Task: estimate the PBEsol result for Nb3Se4 (space group P63/m).
Answer: bulk modulus K 86 GPa

Q: What does r²SCAN+rVV10 give for Hf3ZrO8 (space group I-42m)?
A: The bulk modulus K is 206 GPa.

Q: What does r²SCAN+rVV10 give for C3H4O2N2 (space group C2/c)?
A: The bulk modulus K is 21 GPa.

Q: What does PBEsol give for YCuSi (space group P63/mmc)?
A: The bulk modulus K is 104 GPa.

Task: estimate the r2SCAN result for Mo16Ni31Rh (space group Fmm2).
Answer: bulk modulus K 257 GPa

Q: What does r2SCAN give for Co14Cu (space group P42/mnm)?
A: The bulk modulus K is 208 GPa.

Q: What does r2SCAN give for N4ScTa3 (space group Pm-3m)?
A: The bulk modulus K is 323 GPa.

Task: estimate the r²SCAN+rVV10 result for AgPmSb2 (space group P4/nmm).
Answer: bulk modulus K 73 GPa

Task: estimate the r2SCAN result for Ca4CeN4 (space group C2/m).
Answer: bulk modulus K 81 GPa

Q: What does r2SCAN give for 6H-perovskite Ba3O9Sb2Zn?
A: The bulk modulus K is 115 GPa.

Task: estimate the r2SCAN result for CoRu7 (space group P-6m2).
Answer: bulk modulus K 314 GPa

Task: estimate the r²SCAN+rVV10 result for TlSn4S8 (space group C2/m).
Answer: bulk modulus K 27 GPa

Q: What does r2SCAN give for GeMg6Sn2 (space group P-3m1)?
A: The bulk modulus K is 49 GPa.

Q: What does r²SCAN+rVV10 give for ordered Cd0.75Zn0.25Se (space group I-42m)?
A: The bulk modulus K is 57 GPa.

Q: What does r²SCAN+rVV10 give for CsCuO (space group I4/mmm)?
A: The bulk modulus K is 30 GPa.

Task: estimate the r2SCAN result for B2Pd13 (space group P-1).
Answer: bulk modulus K 174 GPa